First-principles data

[DFT (r2SCAN)] C3 Hf2 Nb2 [R3m], at the lattice parameters of Cr2Hf2C3: mean density of states in a window of roughly ±0.2 eV centred on E_F = 0.402 states/eV per atom
[DFT (PBEsol)] Ba1 Ga1 Pd2 [R-3m], -1.5% biaxial strain in (0001), no Poisson relaxation: mean density of states in a window of roughly ±0.2 eV centred on E_F = 0.457 states/eV per atom, average band velocity magnitude at E_F = 5.053 10⁵ m/s, strain energy per atom = 5.877 meV per atom, half-trace of the in-plane stress tensor (compression negative) = -2.611 GPa